Compound & Symmetry & Case & Theory & Remark & ¹¹⁵In isotropic hyperfine constant [MHz] & ¹¹⁵In anisotropic HF coupling A_aniso (A∥ = A_iso + 2A_aniso) [MHz] \\
\hline
cubic In₂O₃ & - & Va_O, charge +1, spin 1/2, about C1 symmetry, nucleus: In with 5 O at 2.07 to 2.20 Å, 3.56 Å from the atom with the most spin & r2SCAN on HSE06 geometries & probably depends on the cell's size; the isotropic part lacks core polarization & 458 & 5.49 \\
monoclinic InGaZnO₄ & P2/m & Cr_Ga, Ga and Zn ordered in rows, charge +1, spin 1, about Cs symmetry, nucleus: In with 6 O at 2.14 to 2.23 Å, 3.61 Å from the atom with the most spin, mean of 2 alike & DD-PBE0 on HSE06 geometries & the isotropic part lacks core polarization & 14.9 & 1.25 \\